We ran r2SCAN+rVV10 on Rb3PbSb3 (space group Cm) and found that its formation energy is -0.47 eV/atom.